Task: estimate the DFT (PBEsol) result for Cd2Hg4STe5 [P3m1] (+1.5% uniaxial strain along [1-100], other dimensions held).
Answer: lowest q = 0 optical phonon frequency ν_opt (minus sign if imaginary) 14.75 1/cm

Q: What does r2SCAN meta-GGA give for Au2 Mn1 [#139]?
A: The lowest q = 0 optical phonon frequency ν_opt (minus sign if imaginary) is 100.8 1/cm.

Task: estimate the r2SCAN meta-GGA result for O3 W1 [#129] (applied [001]–[110] shear of +4.5%).
Answer: lowest q = 0 optical phonon frequency ν_opt (minus sign if imaginary) -175.7 1/cm

Task: estimate the r2SCAN meta-GGA result for Ta3AlC2 [P63/mmc] (+1.5% uniaxial strain along [0001], other dimensions held).
Answer: lowest q = 0 optical phonon frequency ν_opt (minus sign if imaginary) 47.82 1/cm

Task: estimate the PET-OMat-S (machine-learned potential) result for Mo1 Pt4 [#87] (biaxial ε∥ = +1%, (001) plane).
Answer: lowest q = 0 optical phonon frequency ν_opt (minus sign if imaginary) 104.5 1/cm

Task: estimate the vdW-DF3-opt2 result for Cl2 S1 Sr2 [#166] (at the lattice parameters of Sr2SBr2).
Answer: lowest q = 0 optical phonon frequency ν_opt (minus sign if imaginary) 64.42 1/cm

Task: estimate the GAM result for Cs1 O1 [#64].
Answer: lowest q = 0 optical phonon frequency ν_opt (minus sign if imaginary) 32.19 1/cm, one-third of the trace of the high-frequency dielectric tensor 3.234 and polarization-averaged long-wavelength refractive index 1.798

Q: What does r2SCAN meta-GGA give for O2 Rb1 Sc1 [#194] (under uniaxial strain of -1% in the [1-100] direction)?
A: The lowest q = 0 optical phonon frequency ν_opt (minus sign if imaginary) is 69.94 1/cm, the one-third of the trace of the high-frequency dielectric tensor is 3.767 and the polarization-averaged long-wavelength refractive index is 1.941.